Simulation summary

## 2×1 reconstruction of Si(100) with one OH and one H coadsorbed on each dimer and OH at the same end of every dimer in a row, Mo(CO)6 adsorbed, lateral cell area: 1.18 nm²
r2SCAN+rVV10 results
minimum O(molecule)–Si(surface) distance: 3.04 angstrom

## bare C54 TiSi2(001) surface, acetic acid adsorbed, lateral cell area: 1.57 nm²
r2SCAN+rVV10 results
remark: includes a rearrangement of the surface; the slab has a lower form
minimum O(molecule)–Si(surface) distance: 1.83 angstrom
minimum C(molecule)–Si(surface) distance: 1.98 angstrom
minimum O(molecule)–Ti(surface) distance: 2.15 angstrom
Δd_max(C–O)/d0 upon adsorption: 18 %
Bader net charge of the adsorbate: -1.53 e

## amorphous Si3N4 with surface densities of 4.3 NH2 and 4.3 NH per nm², RuO4 adsorbed on a full inhibitor layer of 1,2,4-triazole (bound by triazole + NH2* → C2H2N3* + NH3; 3.4 per nm²), lateral cell area: 1.16 nm²
r2SCAN+rVV10 results
remark: one patch of a glass that a learned potential made; the slab has a lower form
minimum O(molecule)–Si(surface) distance: 2.80 angstrom
vertical distance of the precursor's Ru above the undisturbed layer's highest heavy atom: -0.6 angstrom
Bader net charge of the adsorbate: -0.09 e

## methylated amorphous SiO2 (a model of SiOCH), with 2.8 Si-CH3 and 1.4 OH per nm², (cyclopentadienyl)trimethoxohafnium adsorbed, 1.45 nm² cell
r2SCAN+rVV10 results
remark: one patch of a glass that a learned potential made; the slab may have a lower form
minimum O(molecule)–Si(surface) distance: 1.73 angstrom
minimum Hf(molecule)–O(surface) distance: 2.16 angstrom
Δd_max(Hf–O)/d0 upon adsorption: 16 %
Bader net charge of the adsorbate: -0.05 e